Simulation summary

[optB88-vdW//rev-vdW-DF2] the reaction CuI* → Cu* + I* on Al-terminated θ-CuAl2(001) precovered with 15.7 Al per nm², 1.46 nm² cell (remark: the same calculation in rev-vdW-DF2 missed its lab check on clean surfaces' barriers; the surface itself rearranges; an adsorbed state may be short-lived): reverse activation energy relative to the separately adsorbed products = 0.18 eV
[optB88-vdW//rev-vdW-DF2] the reaction SiH2I2* → SiH2I* + I* on Ni-terminated δ-Ni2Si(100) (axes b < a < c) precovered with 2.9 PF3 per nm², 1.05 nm² cell (remark: the same calculation in rev-vdW-DF2 missed its lab check on clean surfaces' barriers; the layer rearranges into a higher form than its reference, and a lower one may exist): reverse activation energy relative to the separately adsorbed products = 1.02 eV, transition-state energy referenced to the vapor-phase reactant = -1.97 eV, E_TS(covered) − E_TS(clean), both relative to the gas phase = 0.28 eV
[optB88-vdW//rev-vdW-DF2] the reaction N2H4* + F* → NH2NH* + HF* on Rh(111) precovered with 9.9 F per nm², 1.01 nm² cell (remark: the same calculation in rev-vdW-DF2 missed its lab check on clean surfaces' barriers; an adsorbed state may be short-lived): reverse activation energy relative to the separately adsorbed products = 0.72 eV
[r²SCAN+rVV10//rev-vdW-DF2] BH₃* → BH₂* + H* on Mo(110) precovered with 10.7 O/nm², lateral cell area: 1.12 nm² (remark: the same calculation in rev-vdW-DF2 missed its lab check on clean surfaces' barriers; the layer rearranges into a higher form than its reference, and a lower one may exist; the layer rearranges into a lower form than its reference; the layer has a lower arrangement that the search missed): reverse activation energy relative to the separately adsorbed products = 0.35 eV
[RPBE//rev-vdW-DF2] dissociation of adsorbed SiH₃CH₃ into adsorbed SiH₂CH₃ and adsorbed H on the Si-terminated (011) surface of PtSi (b < a < c setting) precovered with 6.3 Cl per nm², lateral cell area: 1.58 nm² (remark: the surface itself rearranges): reverse activation energy relative to the separately adsorbed products = 0.46 eV, transition-state energy referenced to the vapor-phase reactant = 1.41 eV
[rev-vdW-DF2] reaction H2O* + O* → 2 OH* on Si-terminated NbSi2(10-12) precovered with 13.7 O per nm², lateral cell area: 1.53 nm² (remark: this method missed its lab check on clean surfaces' barriers; the surface itself rearranges; the layer has a lower arrangement that the search missed; the layer rearranges into a higher form than its reference, and a lower one may exist; may include a further rebuilding of the surface; the barrier may be too low, as DFT didn't follow the whole path): reverse activation energy relative to the separately adsorbed products = 2.81 eV
[RPBE//rev-vdW-DF2] the reaction SiH4* → SiH3* + H* on Si-terminated IrSi(011) (axes b < a < c) precovered with 2.5 CH2CHCH2 per nm², 1.57 nm² cell: reverse activation energy relative to the separately adsorbed products = 2.00 eV
[optB88-vdW//rev-vdW-DF2] Si₃H₈(ads) → SiH₃SiHSiH₃(ads) + H(ads) on MoSi₂(112) (tetragonal, Si termination, I precoverage 5.6 nm⁻²), lateral cell area: 1.24 nm² (remark: the same calculation in rev-vdW-DF2 missed its lab check on clean surfaces' barriers; the surface itself rearranges; the layer rearranges into a higher form than its reference, and a lower one may exist; the barrier may be far too high, as the path may not begin at the reactant's lowest pose; the search may have missed a lower arrangement of the layer): reverse activation energy relative to the separately adsorbed products = 1.22 eV
[rev-vdW-DF2] the reaction CHNH* → CH* + NH* on Al/Ni-terminated NiAl(110) precovered with 5.3 Al(CH3) per nm², 0.94 nm² cell (remark: this method missed its lab check on clean surfaces' barriers; an adsorbed state may be short-lived): reverse activation energy relative to the separately adsorbed products = 1.30 eV
[r²SCAN+rVV10//rev-vdW-DF2] H transfer to the surface (SiHCl₃* → SiCl₃* + H*) on the Si-terminated NiSi₂(111) slab with a preadsorbed Ni layer of 15.6 atoms nm⁻², lateral cell area: 1.15 nm² (remark: the same calculation in rev-vdW-DF2 missed its lab check on clean surfaces' barriers; only an estimate, as no saddle converged; a reactant or product has no intact minimum; the top lies below the separated reactants or products): reverse activation energy relative to the separately adsorbed products = -0.02 eV, transition-state energy referenced to the vapor-phase reactant = -1.95 eV, E_TS(covered) − E_TS(clean), both relative to the gas phase = -2.15 eV
[RPBE//rev-vdW-DF2] the reaction Si3H8* + F* → SiH3SiH2SiH2* + HF* on Si-terminated TaSi2(10-12) precovered with 15.7 F per nm², 1.53 nm² cell (remark: the surface itself rearranges; the layer rearranges into a lower form than its reference; the layer has a lower arrangement that the search missed; the barrier may be far too high, as the path may not begin at the reactant's lowest pose; the layer rearranges into a higher form than its reference, and a lower one may exist; the search may have missed a lower arrangement of the layer; may include a further rebuilding of the surface): reverse activation energy relative to the separately adsorbed products = 2.30 eV
[rev-vdW-DF2] the reaction CoCl2* → CoCl* + Cl* on Co/Si-terminated CoSi(100) precovered with 15.4 H per nm², 1.17 nm² cell (remark: this method missed its lab check on clean surfaces' barriers; the program warned about an electronic state; the barrier may be too high, as the path starts above the reactants' lowest state): reverse activation energy relative to the separately adsorbed products = 0.74 eV
[r²SCAN+rVV10//rev-vdW-DF2] the reaction SiH2I2* → SiH2I* + I* on Si-terminated CoSi2(111) precovered with 9.0 Cl per nm², 1.12 nm² cell (remark: the same calculation in rev-vdW-DF2 missed its lab check on clean surfaces' barriers; the surface itself rearranges; the layer rearranges into a higher form than its reference, and a lower one may exist; may include a further rebuilding of the surface; only an estimate, as no saddle converged): reverse activation energy relative to the separately adsorbed products = 0.96 eV
[rev-vdW-DF2] the reaction H2* → 2 H* on Al-terminated Al3Ti(110) precovered with 11.4 Cl per nm², 1.4 nm² cell (remark: this method missed its lab check on clean surfaces' barriers; the surface itself rearranges; the layer rearranges into a lower form than its reference; an adsorbed state may be short-lived; the layer has a lower arrangement that the search missed; the barrier may be far too high, as the path may not begin at the reactant's lowest pose; may include a further rebuilding of the surface; a lower path may have been missed; DFT didn't follow the whole path): reverse activation energy relative to the separately adsorbed products = 1.25 eV
[optB88-vdW//rev-vdW-DF2] adsorbed SiH₄ reacting with adsorbed Br to give adsorbed SiH₃ plus adsorbed HBr on the Si-terminated (110) surface of Mo₃Si precovered with 7.4 Br per nm², lateral cell area: 1.35 nm² (remark: the same calculation in rev-vdW-DF2 missed its lab check on clean surfaces' barriers; the layer rearranges into a higher form than its reference, and a lower one may exist; an adsorbed state may be short-lived; the barrier may be too high, as the path starts above the reactants' lowest state; only an estimate, as no saddle converged): reverse activation energy relative to the separately adsorbed products = 3.06 eV
[RPBE//rev-vdW-DF2] reaction CH3OH* → CH3* + OH* on Ru(0001) precovered with 3.1 Me-amd per nm², 1.59 nm² cell, Me-amd: N,N'-dimethylacetamidinate (remark: the barrier may be too low, as DFT didn't follow the whole path): reverse activation energy relative to the separately adsorbed products = 1.63 eV, transition-state energy referenced to the vapor-phase reactant = 2.32 eV